formula & symmetry & system & theory & local magnetic moment on V in the transition state [Bohr magnetons] & V_rel (saddle point) [Å3] & closest V-Si contact in the saddle-point configuration [angstrom] & closest V-Nb contact in the saddle-point configuration [angstrom] \\
\hline
NbSi2 & P6_222, no. 180 & diffusion of interstitial vanadium & DFT (r2SCAN) & 0.66 & 17.9 & 2.28 & 2.43 \\